First-principles data

[r2SCAN on HSE06 geometries] MgO (Fm3̄m), Na_Mg–Li_Mg complex, charge -1, spin 1/2, about Cs symmetry, nucleus: Mg with 6 O at 2.03 to 2.12 Å, 2.11 Å from the atom with the most spin (remark: HSE06, which gave the structure, may spread the hole too far; the isotropic part lacks core polarization): isotropic part of the ²⁵Mg hyperfine tensor = 3.52 MHz, anisotropic ²⁵Mg hyperfine coupling constant b (A∥ = a + 2b) = -0.48 MHz
[HSE06] monoclinic HfO2 (P21/c), Mg on Hf's site next to interstitial Cu, charge +2, spin 1/2, about C1 symmetry, nucleus: Mg with 7 O at 2.02 to 2.44 Å and 1 Cu at 2.49 Å, part of the defect, 2.15 Å from the atom with the most spin (remark: the isotropic part lacks core polarization): isotropic part of the ²⁵Mg hyperfine tensor = 2.06 MHz, anisotropic ²⁵Mg hyperfine coupling constant b (A∥ = a + 2b) = -0.31 MHz
[HSE06] theta-Al₂O₃, Si_Al–Mg_Al complex, charge -1, spin 1/2, on the Al site with 4 O at a mean 1.77 Å and the Al site with 6 O at a mean 1.93 Å, about C1 symmetry, nucleus: Mg with 6 O at 2.00 to 2.13 Å, part of the defect, 3.36 Å from the atom with the most spin (remark: this charge is never the stable one; the isotropic part lacks core polarization): isotropic part of the ²⁵Mg hyperfine tensor = -0.08 MHz, anisotropic ²⁵Mg hyperfine coupling constant b (A∥ = a + 2b) = -0.05 MHz
[PBEsol on HSE06 geometries] 4H-SiC (P6₃mc), Mg_Si–B_C complex, 4H polytype, charge -2, spin 1/2, on the quasi-cubic site of C and the quasi-cubic site of Si, about C3v symmetry, nucleus: Mg with 3 C at 2.07 Å and 1 B at 2.21 Å, part of the defect, 2.21 Å from the atom with the most spin (remark: the isotropic part lacks core polarization): isotropic part of the ²⁵Mg hyperfine tensor = -11.7 MHz, anisotropic ²⁵Mg hyperfine coupling constant b (A∥ = a + 2b) = -4.23 MHz